First-principles data

Cu-site Sb in amorphous Cu50Ta50, averaged over sites; DFT (r2SCAN) (remark: this method missed its lab check; a learned potential made the glass; only 1 site gave a value; sites were chosen for an easy hop of the host's atom); ΔE_a vs Cu self-diffusion, vacancy hop (barrier difference − binding) -0.18 eV